DFT results

[PBEsol] ordered Cd0.2Zn0.8Se0.2Te0.8 (Cm, #8), V_Zn^0 (site 1 of 4), 30 atoms per supercell: mean outward relaxation of the nearest neighbours around the defect = -0.175 Å, max. displacement of host atoms = 0.196 Å
[r2SCAN] CuRbF3 (P4/mbm, #127), V_F^0 (6-fold site), 30 atoms per supercell: mean outward relaxation of the nearest neighbours around the defect = -0.002 Å, max. displacement of host atoms = 0.414 Å
[r2SCAN] ordered Hf0.2Zr0.2Ti0.6N (I4mm, #107), V_Ti^0 (site 1 of 3), 50 atoms per supercell: mean outward relaxation of the nearest neighbours around the defect = 0.115 Å, max. displacement of host atoms = 0.145 Å
[r2SCAN] Ge9Si5 (Cm, #8), V_Si^0 (site 4 of 5), 42 atoms per supercell: mean outward relaxation of the nearest neighbours around the defect = -0.150 Å, max. displacement of host atoms = 0.223 Å
[r2SCAN] Hf3VFe8 (R3m), neutral V-on-Hf antisite (next to 12 Fe and 4 Hf), 36-atom cell (remark: doubtful): mean outward relaxation of the nearest neighbours around the defect = -0.018 Å, max. displacement of host atoms = 0.053 Å
[r2SCAN] Sn2Pd4ScMg (R-3m, #166), V_Sn^0, 32 atoms per supercell: mean outward relaxation of the nearest neighbours around the defect = -0.002 Å, max. displacement of host atoms = 0.059 Å
[r2SCAN] BaLaBi (I4/mmm), neutral La-on-Ba antisite, 30-atom cell: mean outward relaxation of the nearest neighbours around the defect = -0.086 Å, max. displacement of host atoms = 0.093 Å
[r2SCAN] RhV15 (Pm-3m, #221), Rh_V^0 (site 2 of 4), 32 atoms per supercell: mean outward relaxation of the nearest neighbours around the defect = 0.020 Å, max. displacement of host atoms = 0.020 Å
[r2SCAN] Ag3Na2KP2 (R-3m, #166), V_K^0, 32 atoms per supercell: mean outward relaxation of the nearest neighbours around the defect = -0.125 Å, max. displacement of host atoms = 0.455 Å
[r2SCAN] CoRhCaP2 (I-4m2, #119), Rh_Co^0, 25 atoms per supercell: mean outward relaxation of the nearest neighbours around the defect = 0.093 Å, max. displacement of host atoms = 0.095 Å
[r2SCAN] Al2ZnLaSi (I4mm, #107), Si_Zn^0, 25 atoms per supercell: mean outward relaxation of the nearest neighbours around the defect = 0.041 Å, max. displacement of host atoms = 0.050 Å
[r2SCAN] BaAg3In4 (P4/mmm), neutral Ag vacancy (8-fold site), 32-atom cell: mean outward relaxation of the nearest neighbours around the defect = -0.160 Å, max. displacement of host atoms = 0.161 Å
[PBEsol] Co7Ti4Ge6 (Im-3m, #229), V_Co^0 (6-fold site), 34 atoms per supercell: mean outward relaxation of the nearest neighbours around the defect = -0.050 Å, max. displacement of host atoms = 0.050 Å
[r2SCAN] Mn5O8 (R-3m, #166), V_Mn^0 (site 2 of 3), 26 atoms per supercell: mean outward relaxation of the nearest neighbours around the defect = 0.087 Å, max. displacement of host atoms = 0.124 Å
[r2SCAN] InZnNO (Pmc21, #26), V_In^0, 32 atoms per supercell: mean outward relaxation of the nearest neighbours around the defect = 0.241 Å, max. displacement of host atoms = 0.334 Å
[r2SCAN] Ti2VB2 (P4/mbm), neutral Ti-on-V antisite, 30-atom cell: mean outward relaxation of the nearest neighbours around the defect = 0.025 Å, max. displacement of host atoms = 0.033 Å
[rVV10] HfVS4 (P-3m1), neutral V-on-Hf antisite, 36-atom cell: mean outward relaxation of the nearest neighbours around the defect = -0.106 Å, max. displacement of host atoms = 0.129 Å
[r2SCAN] Al8CoTi3 (P2/m, #10), V_Al^0 (site 4 of 5), 24 atoms per supercell: mean outward relaxation of the nearest neighbours around the defect = -0.007 Å, max. displacement of host atoms = 0.175 Å
[r2SCAN] IrRuMo3W3 (R3, #146), V_Ir^0, 32 atoms per supercell: mean outward relaxation of the nearest neighbours around the defect = -0.076 Å, max. displacement of host atoms = 0.099 Å
[r2SCAN+rVV10] W3MoS2Te6 (Pmm2), neutral W vacancy (site 3 of 3), 24-atom cell: mean outward relaxation of the nearest neighbours around the defect = -0.074 Å, max. displacement of host atoms = 0.437 Å
[r2SCAN] VGeO4 (I-4, #82), v_O^0, 30 atoms per supercell: mean outward relaxation of the nearest neighbours around the defect = -0.290 Å, max. displacement of host atoms = 0.520 Å
[r2SCAN+D3(BJ)] Sb6S2Se4Te3 (P1, #1), Sb_Se^0 (site 1 of 4), 30 atoms per supercell: mean outward relaxation of the nearest neighbours around the defect = -0.073 Å, max. displacement of host atoms = 0.219 Å
[r2SCAN] In2Ga3P4Sb (P1), neutral P vacancy (site 2 of 4), 30-atom cell: mean outward relaxation of the nearest neighbours around the defect = -0.115 Å, max. displacement of host atoms = 0.799 Å
[r2SCAN] Sc2Rh4ZnGa (P4/mmm), neutral Ga vacancy, 32-atom cell: mean outward relaxation of the nearest neighbours around the defect = 0.055 Å, max. displacement of host atoms = 0.055 Å